Simulation summary

According to PBE, the O_N defect (next to 1 Si) in rhombohedral zinc silicon nitride (No. 160) (1 in 14) has a ΔE_sub of -1.99 eV.
At the PBEsol level, the Ga_Sn defect in monoclinic ordered Sn0.125Ge0.875 (No. 8) (1 in 4) shows a ΔE_sub of -0.15 eV.